## monoclinic ordered Cu2ZnSi0.5Ge0.5S4 [Pm, No. 6]
PBEsol results
remark: without LO-TO splitting
top zone-centre optical mode: 497 1/cm

## AlGa2NAs2 [Imm2], +2.25% uniaxial strain along [100]
PBEsol results
remark: without LO-TO splitting
top zone-centre optical mode: 438 1/cm